{"formula": "In2SbAs", "sg": "P-4m2", "xc": "DFT (PBEsol)", "atomic volume [Å³/atom]": 31.4}